When a surface Ru atom (bonded to H and 9 Ru; 1.2 Å below the adsorbate-free surface's top heavy atom) beside intact adsorbed SiMe3(NMe2) on (0001) face of ruthenium with 25% of its hcp hollows filled by oxygen in a 2×2 superstructure (surface coverage 0.99 nm⁻²) is calculated with PBEsol ΔSCF on r2SCAN+rVV10 geometries (remark: its lab check passed, but had no case like this), the core-level Ru 3d5/2 binding energy (from the Fermi level, calibrated to one measured line) is 279.61 eV and the core-level Ru 3d5/2 binding-energy shift (relative to the substrate's own line) is -0.38 eV.